Computed values

crystal, system, method, remark, result
reactant complex of the gas-phase abstraction Ni(dmap)2 + H → Ni(CH3N(CH2)CH2CH(CH3)O)(dmap) + H2, doublet; dmap: 1-dimethylamino-2-propoxide, ωB97X-D3(BJ), -, C-H distance (bond that the reaction breaks) 1.10 Å; C-H Mayer bond order (bond that the reaction breaks) 0.95; H-H distance (bond that the reaction forms) 2.79 Å; H-H Mayer bond order (bond that the reaction forms) 0.00
gas-phase reaction Al(N(CH3)2)2(CH3) → AlH(N(CH3)2)(CH3) + CH3NCH2, -, transition-state theory on ωB97M-V//PBE0-D3(BJ) with Lindemann falloff, this method missed its lab check on main-group rates, "log10 of the rate constant in s⁻¹ (300 °C, in 100 Pa of N2) -3.2"
"SiO2(101) (α-cristobalite, OSiMe3: 2.4 nm⁻², OH: 2.4 nm⁻²)", "C atom (in C4H12N2Sn, which has no bond to the surface; bonded to 3 H and N; one of 4 alike) of reacted Sn(NMe2)4 (split into C4H12N2Sn (with no bond to the surface), C2H6N (on Si) and C3H9N (with CH3 from the slab, with no bond to the surface)), coverage 0.61 per nm²", r²SCAN on r²SCAN+rVV10 geometries, one of several forms of this termination; other products may be lower, "Bader charge of C (ground state) 0.37 e; Bader charge of C (with the core hole, counting its charge) -0.70 e; adsorbate's gain of Bader electrons with the core hole (which overstates the charge transfer) 0.08; range of the initial-state C 1s shifts over the like atoms (highest less lowest) 0.11 eV"
"AlN(0001), with NH2 on three in four of the top Al atoms and NH3 on the rest", "reaction N-H* + Hf(MeCp)2Me2 → N-Hf(MeCp)2Me* + CH4 (with that N pulled off the surface in the product's settled form, so that the unit has no bond to the surface; Hf(MeCp)2Me2 = dimethylbis(methylcyclopentadienyl)hafnium), 1.00 nm² cell", rev-vdW-DF2//r²SCAN+rVV10, r2SCAN+rVV10 missed its lab check on barriers; the polar slab has an unscreened field; the saddle covers only part of the step, activation barrier (from the adsorbed state) 2.09 eV; transition-state energy (relative to the separated reactants) 1.44 eV